Computed values

monoclinic InGaO3 [C2/m] / DFT-PBEsol / theoretical band gap: 1.35 eV [measured: band gap = 3.3 eV (β-Ga2O3 type, approximate)]